Simulation summary

Calculations on gaseous SO2Cl⁺ (singlet, cation of: chlorodioxosulfur) with ωB97X-D3(BJ) yield a S-O distance (center to ligand) of 1.398 Å, a S-Cl distance of 1.900 Å, a Cl-S-O angle of 115 degrees and a O-S-O angle of 131 degrees.
With PBE0-D3(BJ), we obtain for gaseous S(OMe)2 a S-O distance (centre to ligand) of 1.628 Å, an intrinsic atomic orbital charge on the central S of 0.62 e and a Bader charge on the central S of 1.14 e.